| Compound | Case | Functional | Remark | Result |
|---|---|---|---|---|
| transfer of one CH3 group from adsorbed Al(Me-amd)(CH3)2 to the Al/Ru-terminated RuAl(110) surface to leave adsorbed Al(Me-amd)(CH3) | Me-amd: N,N'-dimethylacetamidinate | optB88-vdW//rev-vdW-DF2 | the same calculation in rev-vdW-DF2 missed its lab check | activation energy from the adsorbed reactant 0.19 eV; E_a,app (from the gas-phase reactant) -1.86 eV |
| rocksalt MgO | complex of a boron atom occupying a magnesium lattice site and a titanium atom occupying a magnesium lattice site, charge -1, spin 1, about Cs symmetry, nucleus: Mg with 6 O at 1.96 to 2.14 Å, 6.64 Å from the atom with the most spin | r2SCAN on HSE06 geometries | - | ²⁵Mg quadrupolar coupling constant C_Q -9.39 MHz; net spin within the atom's Voronoi cell 0.004 electrons |
| H-passivated diamond(111) | reaction NH2(g) + H* → NH3(g) (abstraction by a radical) at a surface C atom, 0.88 nm² supercell | transition-state theory on HSE06-D3(BJ)//r2SCAN+rVV10 | r2SCAN+rVV10 missed its lab check on barriers | log₁₀ of the rate of crossing the barrier from the gas, per free site, in s⁻¹, at p = 1 Torr and T = 700 °C 3.6; log₁₀ of the rate of crossing the barrier from the gas, per free site, in s⁻¹, at p = 1 Torr and T = 900 °C 3.7; log₁₀ of the rate of crossing the barrier from the gas, per free site, in s⁻¹, at p = 1 Torr and T = 1100 °C 3.9 |
| bare NiAl(110) | ordered monolayer of the carboxylic acid C7H6O2 (R-COOH → RCOO* + ½ H2, R = phenyl), 3.46 molecules per nm², 2 per cell | rev-vdW-DF2 | this kind of calculation missed its lab check; such tilts were far too large | avg. tail tilt vs. surface normal 4 deg |
| HfO2 (amorphous) contacted on both sides by TiN(001) | O atom (bonded to 3 Hf at 1.97 to 2.28 Å; 2.5 Å from the defect's centre; 4.2 Å into the amorphous HfO2 from the electrode's outer plane) at an O vacancy (2.2 Å into the amorphous HfO2 from the electrode's outer plane) in a stack | LAK ΔSCF on r2SCAN geometries | atoms' shifts narrowly missed their lab check; one small model of the interface; the stack has a lower, rebuilt form; includes a wider rearrangement of the stack; atoms move off their sites; the oxide's binding energies are probably too high | O 1s BE (vs. E_F, calibrated to one measured line) 531.88 eV |
| an O vacancy with added 2 F near the interface of amorphous HfO2 on amorphous InGaZnO4 | 2.0 Å into the amorphous InGaZnO4 from interface 2 | HSE06 | one site in one model; this method missed its lab check | isotropic part of the 17O hyperfine tensor at the atom with the largest spin, charge state +1 -48.3 MHz |
| bare Ni(111) | ordered monolayer of the phosphonic acid C11H26NO3P (R-PO(OH)2 → RPO3H* + ½ H2, R = 11-aminoundecyl), 3.21 molecules per nm², 1 per cell | rev-vdW-DF2 | this kind of calculation missed its lab check | d_SAM (top uncoated-surface atom to top adsorbate atom, excl. H) 11.3 angstrom |
| gallium zinc oxide (amorphous, 5 Ga per 1 Zn) | nearest metal to an H on metal at interstitial H (charge -1) | r2SCAN | such values missed their lab check; a learned potential made the glass; some sites include a lasting rearrangement of the glass; most sites probably have a lower form | ⁷¹Ga nuclear quadrupole coupling constant C_Q (largest absolute value, 26 sites with Ga in that position) 35.5 MHz; SD (1σ) of absolute ⁷¹Ga C_Q values (26 Ga sites) 7.4 MHz; ⁷¹Ga mean absolute C_Q over 11 sites bonded to 3 O and 1 H 21.6 MHz; ⁷¹Ga mean absolute C_Q over 13 sites bonded to 4 O and 1 H 22.7 MHz |